compound	system	functional	remark	result
metathesis reaction In(CH3)3 + Zn(C2H5)2 → In(C2H5)(CH3)2 + Zn(C2H5)(CH3) in the gas phase	-	PBE0-D3(BJ)//ωB97X-D3(BJ)	not checked against measurements	reaction enthalpy at 298 K -4.7 kJ/mol
amorphous In2O3	H atom (neighbours In at 1.83 Å (which has 4 O), In at 2.23 Å (5 O); nearest O at 2.67 and 2.70 Å) at interstitial H (charge -1; as H on metal; nearest metals In at 1.8 Å, In at 2.2 Å, In at 2.8 Å, In at 3.4 Å and In at 3.5 Å)	r2SCAN	such values missed their lab check, which had only other elements; a learned potential made the glass; usually not the lowest form at this charge	quadrupole coupling C_Q of ²H 0.037 MHz; field-gradient asymmetry η 0.40
one Sn atom on substrate-free monolayer 1H-WS2 with one vacant W site	where it lands	r2SCAN+rVV10	-	Bader charge of Sn 1.08 e; Hirshfeld moment of Sn 0.00 μB; net spin moment 0 μB; shortest Sn-S distance 2.50 Å
SiH3(NMe2) adsorbed on fluorinated monoclinic HfO2(-111), with 18.3 F per nm²	coverage 0.76 per nm², intact	RPA+rSE@PBEsol//r2SCAN+rVV10	not checked against measurements; the surface is metastable, as it has a lower form; a bond of the surface opens	adsorption energy (negative if bound) -1.05 eV
amorphous oxide with a metal composition of In:Ga:Zn = 4:1:1	O atom (bonded to 3 In and 1 Zn at 2.00 to 2.41 Å), defect-free, quenched sample 3	r2SCAN	such values missed their lab check; a learned potential made the glass	quadrupole coupling C_Q of ¹⁷O -0.93 MHz; field-gradient asymmetry η 0.73
the gas-phase reaction SiHCl3 + HF → SiFCl3 + H2	-	transition-state theory on r2SCAN-D4//PBE0-D3(BJ)	not checked against measurements; the barrier from the reactants' complex may be much higher	log10 of the rate per molecule in s⁻¹ under 100 Pa of the co-reactant (200 °C) -10.4; log10 of the rate per molecule in s⁻¹ under 100 Pa of the co-reactant (300 °C) -8.0; log10 of the rate per molecule in s⁻¹ under 100 Pa of the co-reactant (400 °C) -6.3
CH2ICHO adsorbed on Ru(0001)	-	detailed balance with unit sticking on r2SCAN+rVV10//rev-vdW-DF2	the same calculation in rev-vdW-DF2 missed its lab check on binding energies; some starts fell apart, so it may be short-lived	log10 of the desorption rate constant in s⁻¹ (200 °C) -7.6; log10 of the desorption rate constant in s⁻¹ (300 °C) -3.1; log10 of the desorption rate constant in s⁻¹ (400 °C) 0.0
gaseous AuCl(CO)	name: carbonylchlorogold	ωB97X-D3(BJ)	-	zero-point energy 0.255 eV; lowest harmonic wavenumber 83 cm-1; highest harmonic wavenumber 2255 cm-1